DFT results

optB88-vdW gives intermetallic Zr2PtPd [Amm2, no. 38] (remark: doubtful: it includes the strain energy of another functional's geometry) an E_f of -0.93 eV/atom.
MACE-MPA-0 (machine-learned potential) predicts that Ba3Sc2ZrS7O2 [C2/m, no. 12] has an E_f of -2.08 eV/atom.